Simulation summary

SrPdGe (space group I4$_{1}$md)
functional: DFT (r2SCAN)
imaginary part of the interband dielectric function at 0.5 eV: 45
imaginary part of the interband dielectric function at 0.75 eV: 55
imaginary part of the interband dielectric function at 1 eV: 40
imaginary part of the interband dielectric function at 1.25 eV: 32
imaginary part of the interband dielectric function at 1.5 eV: 16
imaginary part of the interband dielectric function at 2 eV: 11

CsRbPuO$_{3}$ (space group C2/c)
functional: r²SCAN+U
Pu 5f orbital occupancy per atom: 4.8
DOS-weighted average of E − E$_{VBM}$ over occupied Pu 5f states: -1.37 eV
O 2p orbital occupancy per atom: 4.9
DOS-weighted average of E − E$_{VBM}$ over occupied O 2p states: -2.40 eV